DFT results

MS-B86bl gives the (001) Ag2 F5 Zn1 surface [Cmcm, no. 63] (thickness t = 5.3 Å) (remark: doubtful: it includes the strain energy of another functional's geometry) a surface energy of 0.2 J/m². AM05 predicts that the point defect $\mathrm{Ba_{Rb}}$ (next to 3 Bi and 6 K) in Bi1 K4 Rb2 Sb1 [P$\bar{6}$m2, no. 187] (sublattice concentration 1/6) has a calculated gap between filled and empty levels of 0.000 eV. r2SCAN predicts that Po1 S3 Sr4 [Pm$\bar{3}$m, no. 221] has a longitudinal speed of sound in a polycrystal of 4.356 km/s, a transverse speed of sound in a polycrystal of 2.588 km/s and an elastic Debye temperature of 271.5 K. r2SCAN gives Au substituting for Co in LaCo [R-3m] (1 in 14) a substitution energy of -1.1 eV. HSE06 predicts that Mo9 W1 [P4/mmm, no. 123] (remark: doubtful) has a density of states within about 0.2 eV of the Fermi level of 0.461 states/eV per atom. MS0 predicts that the point defect $\mathrm{Sn_{Se}}^{0}$ (7-fold site) in Cs2 Se4 Sn2 Sr1 [C2/m, no. 12] (periodic cell with 27 atoms) has a net spin moment of the cell of 2.001 μB and a largest spin moment on one atom of 0.681 μB. rVV10 predicts that the (010) As1 Ge1 Sb1 Sr2 surface [P$\bar{1}$, no. 2] (thickness t = 14.0 Å) (remark: doubtful: it includes the strain energy of another functional's geometry) has a surface energy of 0.4 J/m². r2SCAN gives F6 In1 Li2 Na1 [R3, no. 146] a lattice constant a of 5.288 Å and a lattice constant c of 14.34 Å. PBEsol predicts that the point defect $\mathrm{Ti_{Ge}}$ in inverse Heusler Fe$_2$CoGe (sublattice concentration 1/8) has a substitution energy of -0.3 eV. WC gives the point defect $\mathrm{Ta_{W}}$ in Al1 O4 W1 [Cmmm, no. 65] (sublattice concentration 1/4) (remark: doubtful: it includes the strain energy of another functional's geometry) a substitution energy of -2.7 eV. r2SCAN+SOC predicts that Ag1 Cu2 Sn3 [R$\bar{3}$c, no. 167] has an energy of formation of 0.1 eV per atom. r2SCAN gives the (11$\bar{2}$0) B2 W1 surface [R$\bar{3}$m, no. 166] (thickness t = 4.5 Å) a work function of 5.0 eV.